First-principles data

excess Ti atom in non-crystalline HfO₂, charge +4, mean over cells
functional: PBEsol on r2SCAN geometries
remark: not checked against measurements; a learned potential made the glass; a saddle is unconfirmed; a lower path may be missing; may be too low, as a lower state was found
migration barrier over 10 Å from the lowest-energy site: 3.61 eV

extra Co atom in PSG with P:Si = 1:8, charge +1, mean over cells
functional: r2SCAN
remark: not checked against measurements; the glass is a bond-switching model
migration barrier over 10 Å from the lowest-energy site: 1.06 eV

excess Ni atom in non-crystalline AlN, charge +1, mean over cells
functional: r2SCAN
remark: not checked against measurements; a learned potential made the glass; a lower path may be missing
migration barrier over 10 Å from the lowest-energy site: 2.53 eV

an extra Ag atom in amorphous ZrSiO4, charge +1, mean over cells
functional: HSE06 on r2SCAN geometries
remark: not checked against measurements; a learned potential made the glass
migration barrier over 10 Å from the lowest-energy site: 1.66 eV

excess Rh atom in non-crystalline TiO₂, charge +3, mean over cells
functional: DD-PBE0 on r2SCAN geometries
remark: not checked against measurements; a learned potential made the glass
migration barrier over 10 Å from the lowest-energy site: 3.30 eV

an extra Ir atom in amorphous SiBCN with 8% H, charge 0, mean over cells
functional: r2SCAN
remark: not checked against measurements; the glass is a bond-switching model; the guest binds to a flaw of the glass in some cells; charge or spin leaves the guest in some cells; an electronic state is unsure; may be too low, as a lower state was found; a lower path may be missing
migration barrier over 10 Å from the lowest-energy site: 4.89 eV

excess Li atom in non-crystalline TeO₂, charge +1, mean over cells
functional: r2SCAN
remark: not checked against measurements; a learned potential made the glass
migration barrier over 10 Å from the lowest-energy site: 1.00 eV

excess W atom in non-crystalline Zr₂Al₂O₇, charge 0, mean over cells
functional: PBEsol on r2SCAN geometries
remark: not checked against measurements; a learned potential made the glass; an electronic state is unsure; a lower path may be missing
migration barrier over 10 Å from the lowest-energy site: 3.53 eV

an extra Sc atom in organosilicate glass (SiCOH) with one methyl group to three Si, charge +1, mean over cells
functional: HSE06 on r2SCAN geometries
remark: not checked against measurements; the glass is a bond-switching model; a saddle is unconfirmed; an electronic state is unsure
migration barrier over 10 Å from the lowest-energy site: 2.88 eV

excess Mo atom in non-crystalline Al₃O₃N, charge 0, mean over cells
functional: r2SCAN
remark: not checked against measurements; a learned potential made the glass; an electronic state is unsure
migration barrier over 10 Å from the lowest-energy site: 3.57 eV